First-principles data

Calculations on ScMgZn2 [Cmcm] with r²SCAN yield an interband part of Im ε(ω) at a photon energy of 0.5 eV of 96, an interband part of Im ε(ω) at a photon energy of 0.75 eV of 38, an interband part of Im ε(ω) at a photon energy of 1 eV of 28, an interband part of Im ε(ω) at a photon energy of 1.25 eV of 24, an interband part of Im ε(ω) at a photon energy of 1.5 eV of 19 and an interband part of Im ε(ω) at a photon energy of 2 eV of 13.
Calculations on tetragonal Cs2OsCl5F [I4mm] with r2SCAN+rVV10 yield an average Cs Bader charge of 0.88 e, an average Os Bader charge of 1.68 e, an average Cl Bader charge of -0.56 e and an average F Bader charge of -0.65 e.
Calculations on trigonal TlHgFeF6 [P-31c] with r2SCAN+U yield a V/N of 18.0 A^3/atom.
Calculations on monoclinic RbS2IO8 [C2/m] with r2SCAN shifted to the HSE06 gap yield a refractive index at 589 nm nearly normal to the bc plane of 1.52, a refractive index n along [010] at λ = 589 nm of 1.84 and a principal refractive index at 589 nm (axis inclined 6° to c) of 1.88.